cubic W3Ta5 (Im-3m, no. 229) by r2SCAN-L → density of states within about 0.2 eV of the Fermi level 0.949 states/eV per atom
orthorhombic Ru3Mn (Pmmn, no. 59), +2.4% biaxial strain in the (001) plane by PBEsol → density of states within about 0.2 eV of the Fermi level 0.963 states/eV per atom, energy relative to the unstrained cell 28.89 meV/atom, mean in-plane stress, positive in tension 14.71 GPa